| Formula | Symmetry | Method | Result |
|---|---|---|---|
| Ba2PtAuZn | P21/m, #11 | r²SCAN | spectral width of the hyperbolic regime 0.00 eV; average interband ε₂ between 800 and 2500 nm 28 |
| Li2PbSnI6 | R3, #146 | r2SCAN+rVV10 | mean Bader charge on lithium atoms 0.91 e; mean Bader charge on lead atoms 1.02 e; mean Bader charge on tin atoms 1.00 e; mean Bader charge on iodine atoms -0.64 e |